Simulation summary

gallium aluminum nitride (GaAlN2), slab cut parallel to the (11-20) plane, approx. thickness 8 Å, In instead of the outermost Ga by r2SCAN -> conduction band minimum below the vacuum level 3.62 eV
gallium aluminum antimonide (GaAlSb2) (P3m1, #156), neutral v_Al defect (site 3 of 3), supercell size: 36 atoms by PBEsol (remark: doubtful) -> total spin moment ms of the cell 1 Bohr magnetons